First-principles data

reaction Al(EtCp)Cl* → AlCl* + (EtCp)* on Al/Ir-terminated IrAl(110) | optB88-vdW//rev-vdW-DF2 (remark: this method puts whole depositions too far uphill) | ΔE_rxn (species adsorbed separately) 0.02 eV
amorphous InGaZnO4 generated with a cooling rate of 270 K/ps, H atom (neighbours Zn at 1.74 Å (which has 4 O), In at 2.06 Å (5 O); nearest O at 2.33 and 2.42 Å) with the most spin in its sphere at interstitial H (charge 0; as H on metal; nearest metals Zn at 1.7 Å, In at 2.1 Å, Ga at 2.7 Å, Zn at 2.8 Å and Ga at 3.0 Å) | HSE06 on r2SCAN geometries (remark: a learned potential made the glass; the structure isn't a minimum in HSE06; this form is never the stable one in HSE06) | local s spin magnetization inside the PAW sphere 0.221 electrons
NdInO3 crystallized in a perovskite lattice, orthorhombic Pnma, fully relaxed, pseudocubic setting with a ≤ b ≤ c | r2SCAN+rVV10 | unit cell parameter a 4.070 Å | b-axis lattice constant 4.085 Å | c-axis length 4.085 Å | volume per f.u. 67.83 Å3
α-quartz SiO2 (space group #154), V_O, charge -1, spin 1/2, about C1 symmetry, nucleus: Si with 3 O at 1.66 to 1.70 Å and 1 Si at 2.43 Å, 2.43 Å from the atom with the most spin | HSE06 (remark: a lower, rearranged state exists) | net unpaired spin inside the atomic Voronoi polyhedron 0.291 electrons | integrated s spin density inside the atomic PAW sphere 0.063 electrons | integrated p spin density inside the atomic PAW sphere 0.061 electrons | atomic d spin population ρd (PAW sphere) 0.014 electrons
ZrN (space group Fm-3m), Sn on N's site, rich limits set by the pure elements or spontaneous vacancies, ignoring other compounds | optB86b-vdW on r2SCAN geometries (remark: not checked against measurements) | solution energy of Sn under Zr-rich conditions, relative to bulk Sn 6.56 eV | solution energy of Sn under N-rich conditions, relative to bulk Sn 9.38 eV
W, (In_W–V_W) defect complex, at the global minimum of its migration energy profile | PBEsol (remark: this method missed its lab check) | trace of the relaxation volume tensor -2.3 Å3
Cu2Cd Laves phase (space group P63/mmc), averaged over orientations, single crystal with fully diffuse surfaces | RPBE + a Boltzmann size-effect model (remark: not checked against measurements; its bulk resistivity comes from a calculation that missed its lab check) | resistivity of a 5 nm wide square wire at 295 K 26.7 μΩ-cm | resistivity of a 10 nm wide square wire at 295 K 17.0 μΩ-cm | resistivity of a 20 nm wide square wire at 295 K 12.0 μΩ-cm | resistivity of a 50 nm wide square wire at 295 K 9.06 μΩ-cm
gallium antimonide (GaSb), As_Ga, each chemical potential set to the energy per atom of the pure element | r2SCAN+rVV10 with HSE06 band edges (remark: an unsure finite-size correction; not checked against measurements) | formation energy (EF = Eg/2) 1.80 eV | equilibrium charge state for a mid-gap Fermi level 0.00 e
reaction Co(CH3NC(CH3)NCH2)(Me-amd)* → Co(Me-amd)* + CH3NC(CH3)NCH2* on Al/Co-terminated CoAl(110), Me-amd: N,N'-dimethylacetamidinate | RPBE//rev-vdW-DF2 (remark: this method puts whole depositions too far uphill) | ΔE_rxn (species adsorbed separately) 0.00 eV
orthorhombic Si2N2O (space group #36), (F_O–V_O) defect complex, charge -1, atom: Si with 1 F at 1.77 Å, 3 N at 1.79 to 1.93 Å and 1 Si at 2.44 Å, 1.2 Å from the defect | r2SCAN | net Bader charge on Si in the ground state 2.55 e | Δq_Bader(Si) relative to the pristine bulk -0.58 e
tetragonal strontium rhodium arsenide (SrRh2As2) (space group #139), r2SCAN-optimized geometry | HSE06 | ballistic-limit conductance per cross-sectional area, current crossing the (001) plane 0.469 ×10¹⁵ S/m² | ballistic-limit conductance per cross-sectional area, current crossing the (100) plane 0.419 ×10¹⁵ S/m² | ballistic-limit conductance per cross-sectional area, current crossing the (110) plane 0.425 ×10¹⁵ S/m² | ballistic-limit conductance per cross-sectional area, current crossing the (101) plane 0.436 ×10¹⁵ S/m² | ballistic-limit conductance per cross-sectional area, current crossing the (111) plane 0.436 ×10¹⁵ S/m²
amorphous Al2O3 with 7.2 OH/nm², reaction [C6H4N3]* + Mo(CO)6 → [C6H4N3]Mo(CO)5* + CO at a full inhibitor layer of benzotriazole (bound by benzotriazole + OH* → C6H4N3* + H2O; 3.6 per nm²), less one molecule per cell,, 1.11 nm² surface unit cell, gas-phase pressure of 10 Pa | transition-state theory on optB88-vdW//r2SCAN+rVV10 (remark: not checked against measurements; an unconfirmed saddle; one patch of a glass that a learned potential made; the slab has a lower form; with estimated vibrations) | Arrhenius activation energy for reaction from the adsorbed state (250 °C) 1.41 eV | base-10 logarithm of the unimolecular rate constant from the adsorbed state in s⁻¹ at 250 °C -1.2 | common logarithm of the rate coefficient for the reverse process (per second) at 250 °C 4.1 | log10 of the fraction of impinging molecules that react at 250 °C -10.0
aqueous cleavage of the Sn-O bond of Sn(CH3)(OH)2-OSn(OH)2CH3 (a cluster model of a tin-oxo resist) by oxalic acid, 3 additional explicit water molecules, 1 M etchant, pathway in which the metal first binds the incoming group | ωB97M-V/C-PCM//B3LYP-D4 (remark: this method missed its lab check; no saddle was found, so a constrained structure stands in for it; includes the metal's uptake of water; the metal may hold too few waters; forms with a further bridge, which can be much lower, were left out) | G_rel of the 1st TS (forming Sn–O bond, 25 °C, zero at separated reactants) 11.9 kJ/mol
Ir(111) surface with a 1/4 ML (2×2) oxygen overlayer in fcc hollow sites, F atom (bonded to Ir of the surface; one of 3 alike) of reacted ClF3 (split into Cl (on Ir) and 3 × F (on Ir)), adsorbed at a surface density of 0.98 × 10¹⁴ per cm² | r2SCAN ΔSCF on r2SCAN+rVV10 geometries (remark: its lab check passed, but had no case like this; other products may be lower) | binding energy of the F 1s photoemission line (zero at the Fermi level, calibrated using one measured line) 681.82 eV
L12 NbRh3, r2SCAN-optimized geometry | PBEsol | average carrier speed at the Fermi level 6.08 ×10⁵ m/s
excess nitrogen atom in a-WN, not ZPE-corrected, lowest-energy site of one cell, surrounding W atoms at 2.00, 2.05, 2.06 and 2.15 Å | r2SCAN (remark: not checked against measurements; a learned potential made the glass) | incorporation energy per atom at the most stable site (N2 gas reference) -0.57 eV
RP-structured Sr3Ti2O7, (001) film at +3% biaxial strain, space group Cmc21 | PBEsol (remark: not checked against measurements) | strain energy E_strain relative to the zero-stress cell 188.9 meV per formula unit | average in-plane stress σ_avg (> 0 for tension) 5.2 GPa
β-Si3N4 (space group P63/m), O on N's site next to a vacancy of N, charge +1, spin 1/2, on the N site with 3 Si at a mean 1.73 Å and the N site with 3 Si at a mean 1.74 Å, about Cs symmetry, nucleus: Si with 3 N at 1.71 Å, 2.51 Å from the atom with the most spin | DD-PBE0 on HSE06 geometries (remark: this charge is never the stable one) | net unpaired spin inside the atomic Voronoi polyhedron 0.221 electrons
wurtzite GaN with 33.3% In on the cation sublattice, (0001) film, -3% epitaxial strain, one Ga32In16N48 SQS supercell, single-domain state | PBEsol (remark: the same calculation in r2SCAN+rVV10 missed its lab check) | d33,f (clamped film, out-of-plane) 1.51 pm/V
hexagonal zinc oxide (ZnO) (space group #186), B4 structure, fully relaxed (pure) shear in the (0001)[1-100] system | r2SCAN | ΔV/V0 at shear strain γ = 1.4% 0.0 % | ΔV/V0 at shear strain γ = 3.5% -0.1 % | ΔV/V0 at shear strain γ = 7% -0.2 % | ΔV/V0 at shear strain γ = 10.5% -0.5 % | ΔV/V0 at shear strain γ = 14% -0.9 % | ΔV/V0 at shear strain γ = 17.5% -1.5 %
reaction N(CH3)2* + NH3* → HN(CH3)2* + NH2* on the N/Ti-terminated TiN(100) surface | rev-vdW-DF2 (remark: not checked against measurements) | ΔE_rxn (species adsorbed separately) 0.13 eV
isolated neutral S–Cs atom pair, energy: CM frame, scattering: classical, potential: repulsive part, state: lowest found | scalar-relativistic PBE0 (remark: not checked against measurements) | momentum transfer cross-section σmt at a collision energy of 100 eV 4.80 Å² | momentum transfer cross-section σmt at a collision energy of 300 eV 2.83 Å² | momentum transfer cross-section σmt at a collision energy of 1000 eV 1.38 Å² | momentum transfer cross-section σmt at a collision energy of 3000 eV 0.657 Å²
bare Co(0001) surface, Cl atom (bonded to 3 Co of the surface) of reacted ClF3 (split into Cl (on Co) and 3 × F (on Co)), adsorbed at a surface density of 1.19 × 10¹⁴ per cm² | r2SCAN on r2SCAN+rVV10 geometries (remark: other products may be lower) | net Bader charge of the chlorine atom in the ground state -0.51 e | Cl Bader charge (core-hole state, incl. hole charge) -0.02 e | extra electrons in the adsorbate's Bader volumes with the core hole relative to the ground state (overestimate of charge transfer) 0.55
gallium nitride (GaN), K_Ga, total magnetic moment 1 μB for q = -1 and 0 μB for q = -2 | HSE06 (remark: such values missed their lab check) | structural relaxation energy of the q = -1 state from the atomic positions of the q = -2 state 0.61 eV | Huang–Rhys factor in charge state -1, starting from the geometry of charge state -2 18 | accepting-mode phonon energy ħΩ for charge state -1, along the -1/-2 configuration coordinate 29 meV | structural relaxation energy of the q = -2 state from the atomic positions of the q = -1 state 0.71 eV | Huang–Rhys factor in charge state -2, starting from the geometry of charge state -1 19 | accepting-mode phonon energy ħΩ for charge state -2, along the -1/-2 configuration coordinate 32 meV
the reaction CCHCHCHC* → CCHCHCC* + H* on Cu(111) | rev-vdW-DF2 (remark: a much lower path may exist) | length of the breaking C-H bond in the transition state 1.47 Å | magnitude of the imaginary frequency at the transition state in the rigid-slab approximation 964 1/cm | Bader charge on the adsorbate in the transition state (net) -1.12 e | zero-point energy correction to the forward activation energy -0.22 eV
aqueous-phase conversion of [Ge(OH)6]²⁻ to [Ge(C6H4O2)(OH)4]²⁻ with uptake of one C6H6O2 and release of 2 H2O, ligand, in any protonation state: catecholate | DLPNO-CCSD(T)/CBS//B3LYP-D4 plus ωB97M-V/SMD solvation with no outer waters (remark: not checked against measurements, and ωB97M-V/SMD's mean absolute error on binding constants is 8.1 log units) | log10 equilibrium constant (25 °C) 14.7
monoclinic Al7BN8 (space group #8), W_Al, ordered alloy, Wyckoff position 4b, coordinated by 4 N at an average distance of 1.90 Å | r2SCAN with HSE06 band edges (remark: spin-orbit coupling matters here, and is left out; less sure for a partly filled d or f shell; an unsure finite-size correction; the host's gap may be too narrow) | (+3/+2) defect level above the top of the valence band 2.26 eV | (+3/+2) defect level below the bottom of the conduction band 2.83 eV
Al(CH3)2(ads) on (Al,Ni)-terminated NiAl(110) with Cl preadsorbed at 7.5 nm⁻², supercell area of 0.94 nm² | rev-vdW-DF2 (remark: the layer rearranges into a higher form than its reference, and a lower one may exist) | shortest adsorbate-to-substrate Al–Ni bond distance 2.39 Å | nearest-neighbour distance from adsorbate Al to surface Al 2.72 Å | shortest adsorbate-to-substrate C–Al bond distance 2.25 Å | r_max(Al–C), adsorbate-internal bonds 2.12 Å | r_max(C–H), adsorbate-internal bonds 1.11 Å
isolated neutral Li–Xe atom pair, lowest-energy state found, separate α and β spatial orbitals | scalar-relativistic r2SCAN | Nα − Nβ at R = 0.8 Å 1 | Nα − Nβ at R = 0.9 Å 1 | Nα − Nβ at R = 1 Å 1 | Nα − Nβ at R = 1.1 Å 1 | Nα − Nβ at R = 1.2 Å 1 | Nα − Nβ at R = 1.3 Å 1
amorphous In-Ga-Zn oxide (In:Ga:Zn = 3:1:1), O atom (neighbours In at 2.10 Å (which has 5 O), In at 2.16 Å (4 O), In at 2.26 Å (6 O), In at 2.45 Å (6 O); 2.27 Å from the defect) at an O vacancy (charge +2; the missing O was bonded to 3 In; nearest metals In at 2.1 Å, In at 2.2 Å, In at 2.3 Å, In at 3.2 Å and In at 3.3 Å) | LAK ΔSCF on r2SCAN geometries (remark: not checked against measurements; a learned potential made the glass; without the cell's charged background, about 0.2 eV higher per unit of positive charge) | O 1s binding energy relative to the average for oxygen in the defect-free film 0.21 eV
aqueous cleavage of the Si-C bond of Si(OH)3-CH2OH (a cluster model of a low-k film, as made or after a plasma) by acid hydrolysis with H3O⁺, with 3 extra water molecules treated explicitly, 1 mol L⁻¹ etchant, via a dissociative pathway | ωB97M-V/C-PCM//B3LYP-D4 (remark: this method missed its lab check; the change with temperature is unreliable; probably too high, as the hydronium must stay beside the bond) | log10 of the per-bond transition state theory rate in s⁻¹ at 80 °C in 1 M etchant -15.9 | log10 of the per-bond transition state theory rate in s⁻¹ at 160 °C in 1 M etchant -12.4
diamond cubic Si (space group Fd-3m), N on Si's site, charge 0, spin 1/2, about C3v symmetry | DD-PBE0 on HSE06 geometries | summed spin population Σρ(N) 0.07 electrons | summed spin population Σρ(Si) 0.93 electrons